Computed values

| compound | symmetry | system | method | calculated bandgap [eV] | measured |
|---|---|---|---|---|---|
| zinc-blende GaN | F-43m | (110) surface, 11.0 Å film | PBE0@PBE | 3.6 | bulk GaN (zincblende, F-43m): band gap 3.27 eV (direct) |
| CdZnTe2 | R3m | (11-20) surface, 9.0 Å film | HSE06+D3(BJ) | 2.3 | - |